Simulation summary

## SiHCH3* → CH3* + SiH* on Ru(0001)
optB88-vdW//rev-vdW-DF2 results
remark: not checked against measurements; a bond is so stretched that an adsorbate may be little more than its pieces
reaction energy at infinite separation of the adsorbed species: 0.46 eV

## the reaction MoO2Br* → MoOBr* + O* on Mo(111)
RPBE//rev-vdW-DF2 results
remark: this method puts whole depositions too far uphill
reaction energy at infinite separation of the adsorbed species: 0.41 eV